{"formula": "In₂V₂O₇", "sg": "C2/m", "case": "start: r²SCAN", "xc": "DFT (r2SCAN)", "Eg (r2SCAN starting point of G0W0) [eV]": 0.31}
{"formula": "Tm4BS3", "sg": "Cmmm", "xc": "r2SCAN", "bulk modulus B [GPa]": 98}
{"formula": "CaNb2O4", "sg": "Pbcm", "case": "temperature: 300, mass of: Nb, mass: 45.0", "xc": "Boltzmann equation in the hybrid HSE06, with Nb's mass set to 45", "HSE06 Boltzmann-transport mean phonon thermal conductivity at 300 K with mass substitution on one element [W/m·K]": 23.86, "largest principal value of the HSE06 BTE lattice thermal conductivity tensor at 300 K after mass substitution on one element [W/m·K]": 31.84, "phonon thermal conductivity κph in the lowest-κ direction at 300 K, from the Boltzmann equation with the HSE06 hybrid functional and a modified mass for one element [W/m·K]": 11.06, "κph along the most conductive direction divided by κph along the least conductive at 300 K (Peierls–Boltzmann equation, HSE06, one element's mass artificially changed)": 2.88, "average isotopically pure lattice thermal conductivity at 300 K (BTE, HSE06, atomic mass of one element changed) [W/m·K]": 24.37, "phonon ⟨Γ/ω⟩ at 300 K (HSE06, BTE, modified mass for one element) [%]": 0.57}
{"formula": "Cu₃AsTe₄", "sg": "I4̄2m", "xc": "r2SCAN+rVV10", "rigidity modulus [GPa]": 22, "Young's modulus E [GPa]": 59}
{"formula": "Y₂MgPd₃", "sg": "P3̄m1", "xc": "r2SCAN", "crystallographic density Dx [g cm⁻³]": 7.28, "energy above the convex hull of competing phases [meV/atom]": 32, "cohesive energy [eV atom⁻¹]": 4.53, "density of states at the Fermi level [per eV per atom]": 0.48}
{"formula": "ordered Hf₀.₅Zr₀.₅Ru", "sg": "Fm3̄m", "xc": "r2SCAN", "crystallographic density Dx [g cm⁻³]": 11.47, "energy above the convex hull of competing phases [meV/atom]": 2, "density of states at the Fermi level [per eV per atom]": 0.19}
{"formula": "NbSiSb", "sg": "P4/nmm", "xc": "the Boltzmann equation for a metal (r2SCAN, scaled by Ziman's formula, with PBEsol's spin-orbit correction)", "electrical resistivity due to phonon scattering at 77 K in the Ziman approximation, using r2SCAN with any correction for spin-orbit interaction [μΩ cm]": 2.63}
{"formula": "AgIn5Te8", "sg": "P-42m", "case": "(001) surface", "xc": "r2SCAN", "E_surf [J/m^2]": 0.17}
{"formula": "Mg2GeSiN4", "sg": "Pmn21", "xc": "r2SCANh", "total magnetic moment per atom [μB per atom]": 0.00}
{"formula": "DyCo₁₂B₆", "sg": "R3̄m", "experimental value": "saturation moment per atom 0.221 μB (4 K, at 2 T)", "xc": "r2SCAN", "remark": "4f moments left out", "largest atomic magnetic moment [Bohr magnetons]": 1.35, "net magnetization [T]": 0.60, "unsigned degree of spin polarisation at EF [%]": 30, "FM stabilisation energy against the most favourable competing order [meV per magnetic atom]": 5}
{"formula": "Ti₄NiSb₂", "sg": "I4/mcm", "xc": "r2SCAN", "largest atomic magnetic moment [Bohr magnetons]": 0.50, "net magnetization [T]": 0.00, "unsigned degree of spin polarisation at EF [%]": 0.00, "FM stabilisation energy against the most favourable competing order [meV per magnetic atom]": -12}
{"formula": "CaFe2O4-type BaDy₂O₄", "xc": "r2SCAN+rVV10", "bulk modulus B [GPa]": 131}